First-principles data

Formula & Symmetry & System & Functional & Remark & Result \\
\hline
In2O3 with an amorphous structure & - & In atom (bonded to 5 O; 2.80 Å from the defect) at interstitial H (charge -1; as H on metal; nearest metals In at 1.9 Å, In at 2.0 Å, In at 2.8 Å, In at 2.8 Å and In at 3.1 Å) & r2SCAN & such values missed their lab check, which had only other elements; a learned potential made the glass; usually not the lowest form at this charge; includes a lasting rearrangement of the glass & quadrupole coupling constant C_Q of ¹¹⁵In 336 MHz; quadrupole asymmetry parameter η 0.60 \\
the reaction CHNH2* → CNH2* + H* on Ni/Si-terminated NiSi(010) (axes b < a < c) & - & - & rev-vdW-DF2 & - & C–H distance in the transition state, breaking bond 1.91 Å; abs(ν_imag) at the TS, rigid slab 378 cm⁻¹; transition-state net Bader charge of the adsorbate -1.12 e; ZPE correction to the forward barrier -0.19 eV \\
zincblende Ge0.5Si0.5 & - & cobalt-on-germanium substitution (CoGe) & HSE06 & this method missed its lab check on levels & zero-phonon line for hole capture in charge state -1 0.58 eV; E_rel (h⁺ capture at q = -1) 0.15 eV; average phonon energy for hole capture in charge state -1 33 meV; Huang–Rhys factor (lower bound) for hole capture in the -1 charge state 4.7; classical nonradiative hole-trapping barrier (defect charge -1 before capture) 0.29 eV; peak emission energy Eem for hole capture at charge -1 (if radiative) 0.43 eV \\
tetragonal SrCu2As2 & I4/mmm & r2SCAN structure & LAK & - & ballistic-limit conductance per cross-sectional area, current crossing the (001) plane 0.324 ×10¹⁵ S/m²; ballistic-limit conductance per cross-sectional area, current crossing the (100) plane 0.392 ×10¹⁵ S/m²; ballistic-limit conductance per cross-sectional area, current crossing the (110) plane 0.391 ×10¹⁵ S/m²; ballistic-limit conductance per cross-sectional area, current crossing the (101) plane 0.380 ×10¹⁵ S/m²; ballistic-limit conductance per cross-sectional area, current crossing the (111) plane 0.388 ×10¹⁵ S/m² \\
the gas-phase dissociative ionization e⁻ + SnEt2Cl → SnEtCl + C2H5⁺ + 2 e⁻ & - & - & r2SCAN-D4//ωB97X-D3(BJ) & not checked against measurements & thermochemical reaction threshold ΔE(0 K) 9.48 eV \\
reaction IrO(cod)* → IrO* + cod* on Ir(211) & - & cod: 1,5-cyclooctadiene & RPBE//rev-vdW-DF2 & this method puts whole depositions too far uphill & reaction energy E_rxn, non-interacting separate adsorbates -0.94 eV \\
one Sn atom on free-standing monolayer GaS with one S vacancy in the upper face & - & where it lands from below & r2SCAN+rVV10 & - & QB(Sn) 0.67 e; Hirshfeld spin moment of Sn 0.73 μ_B; spin moment of the whole cell (N↑ − N↓) 0 μ_B; shortest Sn–S interatomic distance 2.66 Å \\
polar o-Hf0.5Zr0.5O2 co-doped on the cation sublattice with Y (6.25%) and Ta (6.25%) & - & stress-free, one quasi-random Hf14Zr14Y2Ta2O64 cell, uniform polarization reversal through the tetragonal structure & r2SCAN+rVV10 & - & VTS per cation 33.79 Å3; computed band gap (at the transition state) 4.3 eV \\